Calculated properties

formula; system; functional; remark; result
4H-SiC; C vacancy (V_C), lowest-energy configuration for each charge state; HSE06; not checked against measurements; "relaxation volume (charge +1, Fermi level at the valence band top) -1.2 Å³; relaxation volume (charge +1, Fermi level at the conduction band bottom) -0.9 Å³; slope of the formation energy with tensile biaxial strain in the (001) plane (charge +1, Fermi level at the valence band top) 26 meV/%; slope of the formation energy with tensile strain under uniaxial stress along [100] (charge +1, Fermi level at the valence band top, minimum over orientations) -15 meV/%; slope of the formation energy with tensile strain under uniaxial stress along [100] (charge +1, Fermi level at the valence band top, maximum over orientations) 60 meV/%"
ferroelectric orthorhombic HfO₂; F in an interstitial position (Fᵢ), in the lowest-energy configuration along its migration path; PBEsol; not checked against measurements; "relaxation volume (charge -1, Fermi level at the valence band top) 6.2 Å³; relaxation volume (charge -1, Fermi level at the conduction band bottom) 4.4 Å³"